Calculated properties

compound  space group  system  theory  remark  result
CaAg2S2  P-3m1  at 20 GPa  r2SCAN+rVV10  -  directional harmonic mean hole mass ⟨1/m<sub>h</sub>*⟩⁻¹ 0.480 m₀; median optical transition energy 5.907 eV
SrBa<sub>2</sub>PbTe<sub>4</sub>  P2/m, no. 10  -  WC  doubtful  average electron effective mass 0.25 m₀
ZnN2  C2/m  on the lattice of HgN2  LDA  -  computed E<sub>gap</sub> 0.4 eV
MoSe<sub>2</sub>  Pa-3, no. 205  -  BLYP  -  magnetization M 0.6 μB per atom
SnPt<sub>3</sub>S<sub>3</sub>Se<sub>5</sub>  Pm, no. 6  -  rev-vdW-DF2  -  formation energy per atom -0.4 eV per atom
Pb<sub>5</sub>Se<sub>4</sub>Te  I4/m, no. 87  -  PBEsol  -  directional harmonic mean hole mass ⟨1/m<sub>h</sub>*⟩⁻¹ 0.122 m₀
Ba<sub>4</sub>Hg<sub>2</sub>AsP<sub>3</sub>  P1, no. 1  P1 order with 44% unlike pairs  r2SCAN0  -  computed E<sub>gap</sub> 1.6 eV
KLaSn<sub>2</sub>O<sub>6</sub>  P4/mmm, no. 123  +2.4% uniaxial strain along [100]  SCAN  -  strain-induced change in total energy 5.835 meV/atom; uniaxial stress σ (positive in tension) 5.880 GPa
Sr2AgPd3Al4  P-4m2  -  LDA  doubtful: it includes the strain energy of another functional's geometry  formation energy per atom -0.6 eV per atom
SrCuMn<sub>2</sub>F<sub>8</sub>  Cmmm, no. 65  -  MACE-MPA-0 (machine-learned potential)  -  polycrystalline shear modulus in the Voigt-Reuss-Hill approximation 23.18 GPa; Young's modulus E in the Hill approximation 62.01 GPa; Poisson's ratio (Hill) 0.338; aggregate compressional wave velocity V<sub>P</sub> 4.986 km s⁻¹; polycrystalline transverse sound velocity 2.469 km s⁻¹; Debye characteristic temperature from elastic data 334.3 K
Ti3Ta2AlC2  P3m1  on the lattice of Zr3Ta2AlC2  r²SCAN  -  density of states within about 0.2 eV of the Fermi energy 0.478 states/eV per atom; spin polarization near the Fermi level 22.32 %
ZnAl<sub>2</sub>SnN<sub>4</sub>  I-42m, no. 121  -  PBEsol  -  mean atomic volume 12 Å³/atom
AgSeO2F  P21/m, No. 11  with the lattice vectors of NaSeO2F  M06-SX  -  computed E<sub>gap</sub> 4.4 eV
In<sub>2</sub>Ga<sub>3</sub>Al<sub>3</sub>As<sub>8</sub>  P3m1, no. 156  P3m1 order with 30% unlike pairs  PET-MAD-S 1.6+D3(BJ) (machine-learned potential)  -  energy measured from that of the P3m1 ordering with an unlike-pair fraction of 20% -1.483 meV/atom
Mg<sub>2</sub>TlAl<sub>2</sub>  P2/m, no. 10  -  PET-MAD-S 1.6 (machine-learned potential)  without LO-TO splitting  highest optical phonon frequency at Γ 335 cm⁻¹
Cd<sub>2</sub>SeTe  P-4m2, no. 115  +2% uniaxial strain along [100]  LDA  -  mean atomic volume 31 Å³/atom